Calculations on Cs2HgF4 (cesium mercury fluoride) (space group I4/mmm) with r²SCAN yield a static εr of 10.

With r2SCAN and r2SCAN+rVV10, we obtain for C4H7LiO2 (space group P2_1/c) a static εr of 3.